{"compound": "*HCOOH → *CHOH + *O on Mo(110) predosed with oxygen to 10.7 atoms nm⁻²", "system": "1.12 nm² cell", "method": "RPBE//rev-vdW-DF2", "remark": "the layer has a lower arrangement that the search missed; the barrier may be far too high, as the path may not begin at the reactant's lowest pose; counts from the reactant's rearranged layer; the top may be too high, as its layer is in a higher form than the reactant's", "reverse barrier height, Eb,rev, from products at infinite separation on the surface [eV]": 2.15, "transition-state destabilization relative to the clean surface, both energies referenced to the gas (positive = less stable) [eV]": 1.54}
{"compound": "the reaction Si2H6* + Cl* → SiH3SiH2* + HCl* on Rh(111) precovered with 6.0 Cl per nm²", "system": "1.01 nm² cell", "method": "RPBE//rev-vdW-DF2", "remark": "a bond is so stretched that an adsorbate may be little more than its pieces; an adsorbed state may be short-lived; the path may rise further; only an estimate, as no saddle converged", "reverse barrier height, Eb,rev, from products at infinite separation on the surface [eV]": 2.29}
{"compound": "HCl* dissociation into Cl* and H* on F-precovered, Si-terminated tetragonal MoSi₂(112) (9.7 F/nm²)", "system": "1.24 nm² cell", "method": "optB88-vdW//rev-vdW-DF2", "remark": "the same calculation in rev-vdW-DF2 missed its lab check on clean surfaces' barriers; the surface itself rearranges; the layer rearranges into a higher form than its reference, and a lower one may exist; may include a further rebuilding of the surface", "reverse barrier height, Eb,rev, from products at infinite separation on the surface [eV]": 1.29}
{"compound": "fragmentation of adsorbed SiH₃Cl into adsorbed SiH₂Cl and one hydrogen adatom on the Si-terminated (111) face of C54 TiSi₂ precovered with chlorine at an areal density of 10.3 atoms/nm²", "system": "1.36 nm² cell", "method": "optB88-vdW//rev-vdW-DF2", "remark": "the same calculation in rev-vdW-DF2 missed its lab check on clean surfaces' barriers; the surface itself rearranges; the layer rearranges into a lower form than its reference; an adsorbed state may be short-lived; the layer has a lower arrangement that the search missed; counts from the reactant's rearranged layer; the top may be too high, as its layer is in a higher form than the reactant's; may include a further rebuilding of the surface", "reverse barrier height, Eb,rev, from products at infinite separation on the surface [eV]": 1.58}
{"compound": "the reaction O2* → 2 O* on Ir(111) precovered with 1.9 acac per nm²", "system": "1.61 nm² cell, acac: acetylacetonate", "method": "r2SCAN+rVV10//rev-vdW-DF2", "remark": "the same calculation in rev-vdW-DF2 missed its lab check on clean surfaces' barriers; the barrier may be too high, as the path starts above the reactants' lowest state", "reverse barrier height, Eb,rev, from products at infinite separation on the surface [eV]": 2.70}
{"compound": "dissociation of adsorbed CH₂C(C)CH to adsorbed CH₂CC and CH on the Ru(0001) surface with CN preadsorbed at a coverage of 3.9 nm⁻²", "system": "1.02 nm² cell", "method": "r2SCAN+rVV10//rev-vdW-DF2", "remark": "the same calculation in rev-vdW-DF2 missed its lab check on clean surfaces' barriers; the layer rearranges into a higher form than its reference, and a lower one may exist", "reverse barrier height, Eb,rev, from products at infinite separation on the surface [eV]": 1.22}
{"compound": "transfer of one hydrogen atom from CH₄* to the surface, leaving CH₃*, on Al/Ni-terminated NiAl(110) at an initial coverage of 12.8 Al* per nm²", "system": "0.94 nm² cell", "method": "RPBE//rev-vdW-DF2", "remark": "the surface itself rearranges", "reverse barrier height, Eb,rev, from products at infinite separation on the surface [eV]": 1.46}
{"compound": "SiH₂Cl₂* → SiHCl₂* + H* on Cl-precovered Co/Si-terminated CoSi(100) (8.5 Cl/nm²)", "system": "1.17 nm² cell", "method": "rev-vdW-DF2", "remark": "this method missed its lab check on clean surfaces' barriers; the surface itself rearranges; the layer rearranges into a higher form than its reference, and a lower one may exist; the products may have a lower form, or attract; getting through the layer probably has a higher barrier; the top lies below the separated reactants or products", "reverse barrier height, Eb,rev, from products at infinite separation on the surface [eV]": -0.19}
{"compound": "the reaction SiH2I2* → SiH2I* + I* on Ni/Si-terminated NiSi(111) precovered with 2.6 Si per nm²", "system": "1.16 nm² cell", "method": "RPBE//rev-vdW-DF2", "reverse barrier height, Eb,rev, from products at infinite separation on the surface [eV]": 1.42, "saddle-point energy with respect to the gaseous reactant [eV]": 0.73}
{"compound": "reaction H2* → 2 H* on Al-terminated θ-CuAl2(001) precovered with 15.7 Al per nm²", "system": "1.46 nm² cell", "method": "RPBE//rev-vdW-DF2", "remark": "the surface itself rearranges", "reverse barrier height, Eb,rev, from products at infinite separation on the surface [eV]": 0.95, "saddle-point energy with respect to the gaseous reactant [eV]": 0.83, "transition-state destabilization relative to the clean surface, both energies referenced to the gas (positive = less stable) [eV]": 0.09}